Simulation summary

crystal & system & method & remark & result \\
\hline
a-C:H network whose H atomic fraction is 36% (represented by C96H54) & one NH3 molecule, at one cell's bottleneck, in a ring of 27 C atoms, centred 1.45 Å from the nearest atom of the undisturbed glass, closest contact H to H 1.68 Å & rev-vdW-DF2 on r2SCAN+rVV10 geometries & not checked against measurements; the glass is a bond-switching model; for the intact gas, which may also react with the glass & permeation barrier (highest point on the lowest-barrier path through the glass, relative to the free gas) 1.63 eV; diffusion barrier (highest point on the lowest-barrier path through the glass, relative to the lowest-energy site) 1.65 eV \\
low-k organosilicate glass (SiCOH) with a 1:3 CH3:Si ratio (Si30C10O55H30 supercell) & one Xe atom, at one cell's bottleneck, centred 1.5 Å from the nearest atom of the undisturbed glass, closest contact Xe to H 2.81 Å & rev-vdW-DF2 on r2SCAN+rVV10 geometries & not checked against measurements; the glass is a bond-switching model & permeation barrier (highest point on the lowest-barrier path through the glass, relative to the free gas) 1.13 eV; diffusion barrier (highest point on the lowest-barrier path through the glass, relative to the lowest-energy site) 1.37 eV \\
porous OSG low-k dielectric (SiCOH) with Si:CH3 = 3:2 (represented by Si27C18O45H54) & one Cl2 molecule & r2SCAN+rVV10 & not checked against measurements; the glass is a bond-switching model; for the intact gas, which may also react with the glass; in some cells what the saddle joins is unconfirmed, or one of the path's saddles is unconfirmed, so the barrier may be too low, or the top is approximate, as no saddle converged, or a lower path may be missing, or the barrier is only a lower bound for its path & median E_a for permeation (highest transition state on the easiest route through the glass vs. the free gas, n = 5 cells) -0.27 eV; ZPVE-corrected permeation energy barrier (top of the easiest percolation path through the glass, free gas taken as zero, median over 5 cells) -0.26 eV; median of E_TS − E_min for diffusion over 5 cells (TS: highest point of the easiest path through the glass, min: lowest-energy site) 0.18 eV; diffusion barrier including zero-point energy, from the lowest-energy site to the top of the easiest path through the glass (median over 5 cells) 0.19 eV \\
amorphous HfSiO4 network & one Ar atom, at one cell's bottleneck, in a ring of 3 Hf, 4 Si and 7 O atoms, centred 1.53 Å from the nearest atom of the undisturbed glass, closest contact Ar to O 2.58 Å & r2SCAN+rVV10 & not checked against measurements; a learned potential made the glass & permeation barrier (highest point on the lowest-barrier path through the glass, relative to the free gas) 2.15 eV; diffusion barrier (highest point on the lowest-barrier path through the glass, relative to the lowest-energy site) 2.41 eV; ΔE_ZPE for the barrier to permeation 0.02 eV \\
borophosphosilicate glass (Si28B6P4O75, B:P:Si = 3:2:14) & one H2 molecule, at one cell's bottleneck, in a ring of 4 Si, 1 B, 2 P and 7 O atoms, centred 1.96 Å from the nearest atom of the undisturbed glass, closest contact H to O 2.35 Å & rev-vdW-DF2 on r2SCAN+rVV10 geometries & not checked against measurements; the glass is a bond-switching model & permeation barrier (highest point on the lowest-barrier path through the glass, relative to the free gas) 0.54 eV; diffusion barrier (highest point on the lowest-barrier path through the glass, relative to the lowest-energy site) 0.68 eV \\
sp²-bonded amorphous BN & one Xe atom, at one cell's bottleneck, in a ring of 8 B and 8 N atoms, centred 2.44 Å from the nearest atom of the undisturbed glass, closest contact Xe to B 2.63 Å & r2SCAN+rVV10 & not checked against measurements; the glass is a bond-switching model & permeation barrier (highest point on the lowest-barrier path through the glass, relative to the free gas) 3.39 eV; diffusion barrier (highest point on the lowest-barrier path through the glass, relative to the lowest-energy site) 3.04 eV; ΔE_ZPE for the barrier to permeation 0.02 eV \\
phosphosilicate glass with one P to eight Si (modelled as Si32P4O74) & one N2 molecule, at one cell's bottleneck, in a ring of 11 Si, 1 P and 12 O atoms, centred 2.09 Å from the nearest atom of the undisturbed glass, closest contact N to O 2.52 Å & rev-vdW-DF2 on r2SCAN+rVV10 geometries & not checked against measurements; the glass is a bond-switching model & permeation barrier (highest point on the lowest-barrier path through the glass, relative to the free gas) 0.96 eV; diffusion barrier (highest point on the lowest-barrier path through the glass, relative to the lowest-energy site) 1.23 eV \\
amorphous SiOC (9 at.% C, no H, modeled as Si42C10O64) & one Ne atom, at one cell's bottleneck, in a ring of 9 Si and 9 O atoms, centred 2.44 Å from the nearest atom of the undisturbed glass, closest contact Ne to O 2.49 Å & PBE0-D3(BJ) on r2SCAN+rVV10 geometries & not checked against measurements; the glass is a bond-switching model & permeation barrier (highest point on the lowest-barrier path through the glass, relative to the free gas) 0.11 eV; diffusion barrier (highest point on the lowest-barrier path through the glass, relative to the lowest-energy site) 0.19 eV \\